First-principles data

Crystal, Symmetry, System, Theory, D(E) averaged from about 0.4 eV below to about 0.4 eV above EF [states/eV per atom]
Sn6Ge5Si, "P3m1, trigonal", "neutral germanium-site vacancy (site 2 of 5), 36-atom cell", HSE06, 0.171
Ni2B (dinickel boride), "I4/mcm, tetragonal", "indium at the boron position, 1 in 8", PBEsol, 0.724